Simulation summary

r2SCAN gives an O atom (bonded to 1 Ga and 3 Zn; 3.11 Å from the defect) at an O vacancy with one H 4.0 Å away (charge -1; as H on metal; the missing O was bonded to 2 Ga and 2 Zn; the metals nearest to the vacant site are Ga at 1.3 Å, Zn at 1.8 Å, Zn at 2.0 Å, Zn at 3.1 Å and Ga at 3.6 Å) in In-Ga-Zn oxide (amorphous, 1:3:6 metal atomic ratio) (remark: not checked against measurements; a learned potential made the glass; metals trap two of the electrons, and in HSE06 such forms are almost never as stable as charge +1; includes a lasting rearrangement of the glass; without the cell's charged background, about 0.2 eV higher per unit of positive charge; with the core hole its sign may differ) an initial-state chemical shift of the O 1s binding energy from its mean in the defect-free film of 0.23 eV and an O 1s binding energy shift in the initial-state approximation, relative to the same atom without the defect of 0.24 eV.
r2SCAN predicts that an O atom (bonded to 2 In and 2 Zn; 3.71 Å from the defect) at interstitial H (charge +1; as a hydroxyl; nearest metals Ga at 2.4 Å, Ga at 2.8 Å, Ga at 2.8 Å, Zn at 2.8 Å and Ga at 2.9 Å) in amorphous In-Ga-Zn oxide (In:Ga:Zn = 1:2:1) (remark: not checked against measurements; a learned potential made the glass; includes a lasting rearrangement of the glass; without the cell's charged background, about 0.2 eV higher per unit of positive charge; with the core hole its sign may differ) has an initial-state chemical shift of the O 1s binding energy from its mean in the defect-free film of -0.20 eV and an O 1s binding energy shift in the initial-state approximation, relative to the same atom without the defect of -0.01 eV.
r2SCAN gives an O atom (bonded to 3 In; 3.24 Å from the defect) at an O vacancy (charge +2; the missing O was bonded to 1 In and 2 Ga; nearest metals Ga at 2.4 Å, In at 2.5 Å, Ga at 2.5 Å, In at 3.1 Å and Ga at 3.6 Å) in a-InGaO (In:Ga = 1:2) (remark: not checked against measurements; a learned potential made the glass; includes a lasting rearrangement of the glass; without the cell's charged background, about 0.2 eV higher per unit of positive charge; with the core hole its sign may differ) an initial-state chemical shift of the O 1s binding energy from its mean in the defect-free film of -0.30 eV and an O 1s binding energy shift in the initial-state approximation, relative to the same atom without the defect of 0.22 eV.
r2SCAN predicts that an O atom (bonded to 1 In and 3 Zn; 2.45 Å from the defect) at an O vacancy with one H 3.0 Å away (charge -1; as H on metal; the missing O was bonded to 1 In and 3 Zn; the metals nearest to the vacant site are Zn at 1.4 Å, Zn at 1.5 Å, In at 2.1 Å, Zn at 2.5 Å and Zn at 3.2 Å) in amorphous In-Zn oxide (In:Zn = 1:3) (remark: not checked against measurements; a learned potential made the glass; it may ionize in a larger cell; metals trap two of the electrons, and in HSE06 such forms are almost never as stable as charge +1; without the cell's charged background, about 0.2 eV higher per unit of positive charge; with the core hole its sign may differ) has an initial-state chemical shift of the O 1s binding energy from its mean in the defect-free film of -0.49 eV and an O 1s binding energy shift in the initial-state approximation, relative to the same atom without the defect of -0.44 eV.
r2SCAN gives an O atom (bonded to 2 Ga and 1 Zn; 3.38 Å from the defect) at interstitial H (charge -1; as H on metal; nearest metals Zn at 1.6 Å, Zn at 1.8 Å, Ga at 3.1 Å, Ga at 3.1 Å and Zn at 3.3 Å) in a-GaZnO (Ga:Zn = 1:1) (remark: not checked against measurements; a learned potential made the glass; usually not the lowest form at this charge; without the cell's charged background, about 0.2 eV higher per unit of positive charge; with the core hole its sign may differ) an initial-state chemical shift of the O 1s binding energy from its mean in the defect-free film of 0.12 eV and an O 1s binding energy shift in the initial-state approximation, relative to the same atom without the defect of -0.08 eV.
r2SCAN predicts that an O atom (bonded to 1 In and 3 Ga; 3.89 Å from the defect) at an O vacancy (charge 0; the missing O was bonded to 1 In and 2 Ga; nearest metals In at 1.8 Å, Ga at 1.8 Å, Ga at 3.0 Å, Ga at 3.1 Å and Ga at 3.5 Å) in a-InGaO (In:Ga = 1:5) (remark: not checked against measurements; a learned potential made the glass; with the core hole its sign may differ) has an initial-state chemical shift of the O 1s binding energy from its mean in the defect-free film of -0.22 eV and an O 1s binding energy shift in the initial-state approximation, relative to the same atom without the defect of -0.04 eV.
r2SCAN predicts that an O atom (of a hydroxyl; neighbours In at 2.12 Å (which has 6 O), In at 2.12 Å (6 O); H at 0.966 Å; 0.97 Å from the defect) at interstitial H (charge +1; as a hydroxyl; nearest metals In at 2.5 Å, In at 2.5 Å, Ga at 2.5 Å, Ga at 2.5 Å and In at 2.9 Å) in In-Ga-Zn oxide (amorphous, 2:1:1 metal atomic ratio) (remark: not checked against measurements; a learned potential made the glass; without the cell's charged background, about 0.2 eV higher per unit of positive charge; with the core hole its sign may differ) has an initial-state chemical shift of the O 1s binding energy from its mean in the defect-free film of 0.91 eV and an O 1s binding energy shift in the initial-state approximation, relative to the same atom without the defect of 1.37 eV.
r2SCAN predicts that an O atom (bonded to 4 Zn; 2.66 Å from the defect) at interstitial H (charge -1; as H on metal; nearest metals Zn at 1.6 Å, Zn at 1.7 Å, Zn at 2.4 Å, Zn at 2.4 Å and Zn at 3.0 Å) in amorphous Ga-Zn oxide (Ga:Zn = 1:5) (remark: not checked against measurements; a learned potential made the glass; usually not the lowest form at this charge; without the cell's charged background, about 0.2 eV higher per unit of positive charge; with the core hole its sign may differ) has an initial-state chemical shift of the O 1s binding energy from its mean in the defect-free film of 0.04 eV and an O 1s binding energy shift in the initial-state approximation, relative to the same atom without the defect of 0.23 eV.
r2SCAN predicts that an O atom (bonded to 1 In and 3 Zn; 3.75 Å from the defect) at an O vacancy holding one H (charge +1; as H on metal; the missing O was bonded to 1 In and 3 Zn; nearest metals Zn at 2.0 Å, In at 2.2 Å, Zn at 2.3 Å, In at 3.0 Å and Zn at 3.1 Å) in a-InZnO (In:Zn = 1:1) (remark: not checked against measurements; a learned potential made the glass; includes a lasting rearrangement of the glass; without the cell's charged background, about 0.2 eV higher per unit of positive charge; with the core hole its sign may differ) has an initial-state chemical shift of the O 1s binding energy from its mean in the defect-free film of 0.35 eV and an O 1s binding energy shift in the initial-state approximation, relative to the same atom without the defect of -0.15 eV.
r2SCAN gives an O atom (bonded to 4 Zn; 3.18 Å from the defect) at interstitial H (charge -1; as a hydroxyl; nearest metals Zn at 2.3 Å, Zn at 2.7 Å, Zn at 2.7 Å, Ga at 2.8 Å and In at 2.8 Å) in amorphous In-Ga-Zn oxide (In:Ga:Zn = 1:1:4) (remark: not checked against measurements; a learned potential made the glass; metals trap two of the electrons, and in HSE06 such forms are almost never as stable as charge +1; includes a lasting rearrangement of the glass; without the cell's charged background, about 0.2 eV higher per unit of positive charge; with the core hole its sign may differ) an initial-state chemical shift of the O 1s binding energy from its mean in the defect-free film of 0.26 eV and an O 1s binding energy shift in the initial-state approximation, relative to the same atom without the defect of 0.05 eV.
r2SCAN predicts that an O atom (bonded to 3 Ga; 3.73 Å from the defect) at interstitial H (charge -1; as a hydroxyl; nearest metals Zn at 2.2 Å, Ga at 2.6 Å, Ga at 2.7 Å, Ga at 2.8 Å and Ga at 2.9 Å) in amorphous Ga-Zn oxide (Ga:Zn = 5:1) (remark: not checked against measurements; a learned potential made the glass; metals trap two of the electrons; includes a lasting rearrangement of the glass; without the cell's charged background, about 0.2 eV higher per unit of positive charge; with the core hole its sign may differ) has an initial-state chemical shift of the O 1s binding energy from its mean in the defect-free film of 0.56 eV and an O 1s binding energy shift in the initial-state approximation, relative to the same atom without the defect of -0.18 eV.
r2SCAN gives an O atom (bonded to 1 In and 3 Zn; 3.06 Å from the defect) at an O vacancy (charge 0; the missing O was bonded to 1 In and 3 Zn; nearest metals Zn at 1.7 Å, Zn at 1.9 Å, Zn at 2.0 Å, In at 2.6 Å and Zn at 3.1 Å) in amorphous In-Zn oxide (In:Zn = 1:5) (remark: not checked against measurements; a learned potential made the glass; it may ionize in a larger cell; with the core hole its sign may differ) an initial-state chemical shift of the O 1s binding energy from its mean in the defect-free film of 0.10 eV and an O 1s binding energy shift in the initial-state approximation, relative to the same atom without the defect of -0.42 eV.
r2SCAN predicts that an O atom (bonded to 3 Ga; 3.77 Å from the defect) at an O vacancy holding one H (charge -1; as H on metal; the missing O was bonded to 3 Ga; nearest metals Ga at 1.9 Å, Ga at 1.9 Å, Ga at 2.0 Å, Ga at 2.6 Å and Ga at 3.2 Å) in amorphous form of Ga2O3 (remark: not checked against measurements; a learned potential made the glass; metals trap two of the electrons; without the cell's charged background, about 0.2 eV higher per unit of positive charge; with the core hole its sign may differ) has an initial-state chemical shift of the O 1s binding energy from its mean in the defect-free film of 0.02 eV and an O 1s binding energy shift in the initial-state approximation, relative to the same atom without the defect of -0.24 eV.
r2SCAN predicts that an O atom (bonded to 1 In and 2 Ga; 2.61 Å from the defect) at interstitial H (charge +1; as a hydroxyl; nearest metals In at 2.4 Å, Zn at 2.6 Å, In at 2.6 Å, In at 2.9 Å and Ga at 3.0 Å) in In-Ga-Zn oxide (amorphous, 3:1:1 metal atomic ratio) (remark: not checked against measurements; a learned potential made the glass; without the cell's charged background, about 0.2 eV higher per unit of positive charge; with the core hole its sign may differ) has an initial-state chemical shift of the O 1s binding energy from its mean in the defect-free film of -0.06 eV and an O 1s binding energy shift in the initial-state approximation, relative to the same atom without the defect of -0.08 eV.
r2SCAN gives an O atom (bonded to 2 Ga and 1 Zn; 2.53 Å from the defect) at interstitial H (charge +1; as a hydroxyl; nearest metals Zn at 2.4 Å, Ga at 2.5 Å, Ga at 2.5 Å, In at 2.7 Å and In at 2.8 Å) in In-Ga-Zn oxide (amorphous, 1:4:1 metal atomic ratio) (remark: not checked against measurements; a learned potential made the glass; without the cell's charged background, about 0.2 eV higher per unit of positive charge; with the core hole its sign may differ) an initial-state chemical shift of the O 1s binding energy from its mean in the defect-free film of -0.24 eV and an O 1s binding energy shift in the initial-state approximation, relative to the same atom without the defect of 0.18 eV.
r2SCAN gives an O atom (bonded to 2 In and 1 Ga; 3.79 Å from the defect) at an O vacancy holding one H (charge -1; as H on metal; the missing O was bonded to 1 In and 2 Ga; nearest metals Ga at 1.8 Å, In at 2.4 Å, Ga at 2.8 Å, In at 3.4 Å and Ga at 3.5 Å) in In-Ga-Zn oxide (amorphous, 3:2:1 metal atomic ratio) (remark: not checked against measurements; a learned potential made the glass; it may ionize in a larger cell; metals trap two of the electrons, and in HSE06 such forms are almost never as stable as charge +1; without the cell's charged background, about 0.2 eV higher per unit of positive charge; with the core hole its sign may differ) an initial-state chemical shift of the O 1s binding energy from its mean in the defect-free film of 0.26 eV and an O 1s binding energy shift in the initial-state approximation, relative to the same atom without the defect of 0.20 eV.